crystal  system  functional  Sb off-site displacement Δr [Å]
4H-carborundum  point defect Sb_C, 4H polytype, hexagonal (h) C site, neutral, 1 unpaired electron  DFT (r2SCAN)  0.11